Simulation summary

crystal & space group & system & theory & cell length a [angstrom] & length of lattice vector c [angstrom] & doped-site bond distance d_avg, averaged over the 14 nearest neighbours [angstrom] & per-atom volume change ΔV/V0 [%] \\
\hline
C11b Cr2Al & I4/mmm & Zr substituting for Al, 1 in 9 & r²SCAN & 2.943 & 8.771 & 2.780 & 2.507 \\